compound, symmetry, system, theory, remark, E_surf [J/m^2]
Mg-Cu-Zn compound MgCu₂Zn₄, "R3̄m, no. 166", "(0001) face, 6.2-Å-thick slab", HSE06, doubtful: it includes the strain energy of another functional's geometry, 1.1